Computed values

| Formula | Case | Method | Remark | Initial-state contribution to the Ga 1s binding energy shift from the average over Ga atoms in the defect-free film [eV] | Initial-state Ga 1s core-level binding energy shift relative to the same atom in the defect-free structure [eV] |
|---|---|---|---|---|---|
| a-InGaZnO4 (cooling rate 3 K/ps) | Ga atom (bonded to 4 O; 2.54 Å from the defect) at interstitial H (charge +1; as a hydroxyl; nearest metals Ga at 2.5 Å, Ga at 2.5 Å, In at 2.7 Å, In at 2.7 Å and In at 3.0 Å) | DFT-r2SCAN | not checked against measurements; a learned potential made the glass; without the cell's charged background, about 0.2 eV higher per unit of positive charge; with the core hole its sign may differ | -0.01 | 0.11 |